Simulation summary

r2SCAN+rVV10 predicts that Si₀.₆Al₀.₄O₁.₅₂N₀.₁₉ glass (remark: a learned potential made the glass; this method failed its lab check; its conductivities tend to be low) has a κ_AF(300 K) of 1.04 W m-1 K-1 and a thermal diffusivity α at 300 K of 0.538 mm²/s.
r2SCAN+rVV10 predicts that amorphous Ti66Hf19Y15 oxide (remark: a learned potential made the glass; this method failed its lab check; its conductivities tend to be low) has a κ_AF(100 K) of 0.455 W m-1 K-1, a κ_AF(150 K) of 0.670 W m-1 K-1, a κ_AF(200 K) of 0.829 W m-1 K-1, a κ_AF(250 K) of 0.944 W m-1 K-1, a κ_AF(400 K) of 1.13 W m-1 K-1 and a κ_AF(500 K) of 1.19 W m-1 K-1.
r2SCAN+rVV10 gives (SiO₂)₀.₆₉₇(Al₂O₃)₀.₁₂₄(CaO)₀.₁₈ glass (remark: a learned potential made the glass; this method failed its lab check; its conductivities tend to be low) a κ_AF(300 K) of 0.925 W m-1 K-1 and a thermal diffusivity α at 300 K of 0.481 mm²/s.
r2SCAN+rVV10 gives Ge₄₄Te₂₁Se₃₅ glass (at.%) (remark: a learned potential made the glass) a vibrational specific heat (harmonic, T = 500 K) of 0.284 J/g·K and a vibrational specific heat (harmonic, T = 600 K) of 0.286 J/g·K.
r2SCAN meta-GGA gives (TiO₂)₀.₇₄₆(Al₂O₃)₀.₁₃(HfO₂)₀.₁₂₄ glass (remark: a learned potential made the glass) a static relative permittivity ε_r of 22.857.
r2SCAN+rVV10 predicts that amorphous As21Se79 (remark: a learned potential made the glass) has a specific mass of 4.27 g cm⁻³.
r2SCAN meta-GGA gives non-crystalline Zr₇₃Cu₁₂Si₁₅ (at.%) (remark: a learned potential made the glass) a gravimetric density of 6.382 g cm⁻³, an average atomic coordination of 12.123, an average bond distance of 3.071 Å and a formation energy per atom of -0.237 eV per atom.
HSE06 hybrid DFT gives interstitial Cu in amorphous MgAl2O4 (remark: this method failed its lab check; a learned potential made the glass; often metastable) a σ[ε(+3/+2)] over sites, level referenced to the VBM of 0.14 eV.
HSE06 hybrid DFT predicts that the point defect Fᵢ in N₅₇.₁₄Si₄₂.₈₆ glass (mean over sites) (remark: this method failed its lab check in oxides; a learned potential made the glass; the carrier often lies away from the defect) has an acceptor ionization energy (0/−) of 0.60 eV and an E_c − ε(0/−) of 3.61 eV.
r2SCAN+rVV10 predicts that (Li₂O)₀.₂₆₉(SiO₂)₀.₄₆₂(B₂O₃)₀.₂₀₈(Al₂O₃)₀.₀₆₂ glass (remark: a learned potential made the glass) has a vibrational specific heat (harmonic, T = 100 K) of 0.339 J/g·K, a vibrational specific heat (harmonic, T = 150 K) of 0.535 J/g·K, a vibrational specific heat (harmonic, T = 200 K) of 0.699 J/g·K, a vibrational specific heat (harmonic, T = 250 K) of 0.835 J/g·K, a vibrational specific heat (harmonic, T = 300 K) of 0.947 J/g·K and a vibrational specific heat (harmonic, T = 400 K) of 1.12 J/g·K.
r2SCAN+rVV10 predicts that amorphous Si68Al18P14 oxide (remark: a learned potential made the glass) has a vibrational specific heat (harmonic, T = 500 K) of 0.971 J/g·K and a vibrational specific heat (harmonic, T = 600 K) of 1.04 J/g·K.
r2SCAN+rVV10 predicts that amorphous Sn28Zn27In23Mg22 oxide (remark: a learned potential made the glass) has a gravimetric density of 5.981 g cm⁻³, a Young's modulus of elasticity of 117.331 GPa, a cation coordination number (mean) of 5.249, an average bond distance of 2.073 Å and a formation energy per atom of -1.931 eV per atom.
r2SCAN+rVV10 predicts that amorphous Si21Ge15Te56Se8 (remark: a learned potential made the glass; this method failed its lab check; its conductivities tend to be low) has a κ_AF(100 K) of 0.114 W m-1 K-1, a κ_AF(150 K) of 0.119 W m-1 K-1, a κ_AF(200 K) of 0.121 W m-1 K-1, a κ_AF(250 K) of 0.122 W m-1 K-1, a κ_AF(400 K) of 0.123 W m-1 K-1 and a κ_AF(500 K) of 0.124 W m-1 K-1.
HSE06 hybrid DFT predicts that the point defect V_{O} in O₆₃.₆₄La₁₈.₁₈Hf₁₈.₁₈ glass (remark: this method missed its lab check; a learned potential made the glass; only 3 of 6 sites gave a value) has a σ of the vertical level E − E_V over sites, q = -1 → -2 of 0.11 eV.
r2SCAN+rVV10 gives Ge₃₃Te₂₉Se₇S₃₁ glass (at.%) (remark: a learned potential made the glass; its conductivities tend to be high) a minimum thermal conductivity at 300 K (Cahill-Pohl model) of 0.29 W m-1 K-1, a high-temperature k_min from the Cahill model of 0.30 W m-1 K-1, a longitudinal sound speed c_L of 2.47 km/s and a shear sound velocity of 1.38 km/s.
r2SCAN with HSE06's shift gives Ge₃₃Te₆Se₆₁ glass (at.%) (remark: a learned potential made the glass; this method failed a lab check: Tauc gap, between like materials) a computed Tauc optical gap of 1.373 eV.
r2SCAN+rVV10 gives Ge₆Te₆₀Se₃₄ glass (at.%) (remark: a learned potential made the glass; this method failed its lab check; its conductivities tend to be low) a κ_AF(300 K) of 0.131 W m-1 K-1 and a thermal diffusivity α at 300 K of 0.112 mm²/s.
HSE06 hybrid DFT gives amorphous silicon tantalum oxide (Ta/(Si+Ta) = 0.38) (remark: a learned potential made the glass) a computed band gap including tail states of 5.158 eV.
r2SCAN+rVV10 predicts that (SiO₂)₀.₆₂₁(B₂O₃)₀.₂₄₂(GeO₂)₀.₁₃₇ glass (remark: a learned potential made the glass; the cells have voids) has a longitudinal sound speed c_L of 4.92 km/s and a shear sound velocity of 2.83 km/s.
r2SCAN meta-GGA predicts that SnO₂–In₂O₃ glass (84.4 mol% SnO₂, 15.6 mol% In₂O₃) (remark: a learned potential made the glass) has a static relative permittivity ε_r of 16.273.
r2SCAN with HSE06's shift gives Si₀.₆₃Al₀.₃₇O₁.₃₄N₀.₃₁ glass (remark: a learned potential made the glass) a computed Tauc optical gap of 5.844 eV and an index of refraction at 633 nm of 1.633.
r2SCAN+rVV10 gives (HfO₂)₀.₇₁₈(Nb₂O₅)₀.₂₈₂ glass (remark: a learned potential made the glass; this method failed its lab check; its conductivities tend to be low) a κ_AF(100 K) of 0.379 W m-1 K-1, a κ_AF(150 K) of 0.518 W m-1 K-1, a κ_AF(200 K) of 0.623 W m-1 K-1, a κ_AF(250 K) of 0.701 W m-1 K-1, a κ_AF(400 K) of 0.835 W m-1 K-1 and a κ_AF(500 K) of 0.879 W m-1 K-1.
r2SCAN+rVV10 gives amorphous Si15Se85 (remark: a learned potential made the glass) a vibrational specific heat (harmonic, T = 500 K) of 0.339 J/g·K and a vibrational specific heat (harmonic, T = 600 K) of 0.342 J/g·K.
r2SCAN+rVV10 gives SiO₀.₄₆N₁.₀₃ glass (remark: a learned potential made the glass) a specific mass of 2.83 g cm⁻³.